Simulation summary

Crystal & Theory & Volume increase due to the dopant [Å^3] & Energy remaining after the dopant is removed [eV] & Absolute residual volume change after dopant removal [Å^3] \\
\hline
As-on-Si defect in atomic layer 3 (site 1, next to 4 Si atoms) of the Si/amorphous Ti$_{0.50}$Si$_{0.50}$ junction, sample 14 & DFT-r2SCAN & 6.26 & 0.00017 & 0.16 \\
B for Si in the film (site 1, with 2 Ti and 4 Si as neighbours) at a contact of amorphous Ti0.50Si0.50 on Si, wide sample 4 & DFT-r2SCAN & -8.62 & 0.0011 & 0.094 \\
As-on-Si defect in atomic layer 4 (site 1, next to 4 Si atoms) of the Si/amorphous Co$_{0.50}$Si$_{0.50}$ junction, sample 1 & DFT-r2SCAN & 1.41 & 0.00060 & 0.19 \\
Si/amorphous Ti$_{0.50}$Si$_{0.50}$ interface (sample 11) with Se in place of Si at site 3 of layer 1 (neighboring atoms: 6 Ti and 2 Si) & DFT-r2SCAN & 3.11 & 0.00014 & 0.074 \\
Sn-on-Si defect in atomic layer 3 (site 1, next to 4 Si atoms) of the Si/amorphous Ti$_{0.50}$Si$_{0.50}$ junction, sample 3 & DFT-r2SCAN & 9.51 & 0.0015 & 0.055 \\
Sb-doped a-Ti$_{0.33}$Si$_{0.67}$/Si contact (sample 2, dopant on Si site 1 in the film, coordination 2 Ti + 3 Si) & DFT-r2SCAN & 14.4 & 0.0010 & 0.00027 \\
Al for Si in the film (site 5, with 6 Ti and 2 Si as neighbours) at a contact of amorphous Ti0.62Si0.38 on Si, sample 1 & DFT-r2SCAN & 7.44 & 0.00022 & 0.079 \\
Si/amorphous Zr$_{0.50}$Si$_{0.50}$ interface (sample 2) with P in place of Si at site 2 of layer 2 (neighboring atoms: 1 Zr and 4 Si) & DFT-r2SCAN & -3.03 & 0.00077 & 0.032 \\
P substituting for Ge in the amorphous layer at the Ti$_{0.33}$(Si,Ge)0.67/Si$_{0.5}$Ge$_{0.5}$ interface (site 5, coordinated by 3 Ti, 2 Ge and 1 Si, sample 4) & DFT-r2SCAN & -1.46 & 0.0015 & 0.27 \\
Ga for Si in plane 4 (site 1, with 2 Ge and 2 Si as neighbours) at a contact of amorphous Ti0.62(Si,Ge)0.38 on Si0.5Ge0.5, sample 1 & DFT-r2SCAN & 1.32 & 0.00017 & 0.087 \\
S substituting for Ge in atomic layer 2 (site 3, coordinated by 1 Ti, 3 Ge and 1 Si) in wide sample 5 of the interface between Si$_{0.5}$Ge$_{0.5}$ and amorphous Ti$_{0.50}$(Si,Ge)0.50 & DFT-r2SCAN & -4.07 & 0.00035 & 0.048 \\
P for Si in plane 2 (site 4, with 3 Ti and 3 Si as neighbours) at a contact of amorphous Ti0.50Si0.50 on Si, sample 17 & DFT-r2SCAN & -1.92 & 0.00044 & 0.086 \\